Calculated properties

DFT-HSE06 gives Ti3CuPt2 [P4/mmm] a V/N of 14.9 Å³/atom.